Ti2Os3RuSi2 (Pn-3m)
functional: WC
remark: doubtful: it includes the strain energy of another functional's geometry
excess enthalpy over a mechanical mixture of Fm-3m TiRu<sub>2</sub>Si and Fm-3m TiOs<sub>2</sub>Si: 1.217 meV per atom

cubic TiOsRuSi (#216)
functional: SCAN
excess enthalpy over a mechanical mixture of Fm-3m TiRu<sub>2</sub>Si and Fm-3m TiOs<sub>2</sub>Si: -6.167 meV per atom